Computed values

## Ca₂GaSnN (P2₁/m)
DFT (r2SCAN) results
states at the Fermi level: 0.090 per eV per atom

## InAsO₃ (Pnma)
r2SCAN shifted to the HSE06 gap results
refractive index at 589 nm (along a): 2.16
refractive index at 589 nm (along b): 2.22
refractive index at 589 nm (along c): 2.18

## Ca₃Mg₄Si₄ (Immm)
DFT (r2SCAN) results
volume: 22 Å³ per atom

## Ca₅Al₅Sn (P6̄m2)
DFT (r2SCAN) results
calculated band gap with spin-orbit coupling: 0.00 eV

## Zr12PtIn3 (P4/mmm)
DFT (r2SCAN) results
resistivity times mean free path along worst axis: 25.9 ×10⁻¹⁶ Ω m²

## RuRh2Pt2 (Immm)
DFT (r2SCAN) results
states at Fermi level with spin-orbit coupling: 1.22 per eV per atom
cohesive energy with spin-orbit coupling: 5.39 eV/atom

## La₅AsS₄ (I4/mmm)
r2SCAN+rVV10 results
field gradient Vzz (As): 1.71 ×10²¹ V/m²
field gradient's asymmetry (As): 0.00
quadrupole coupling size (As): 12.9 MHz
highest NQR line (As): 6.44 MHz

## V₆AuSn (Amm2)
DFT (r2SCAN) results
nearest neighbours (V–V): 2.52 Å
nearest neighbours (V–Au): 2.70 Å
nearest neighbours (V–Sn): 2.72 Å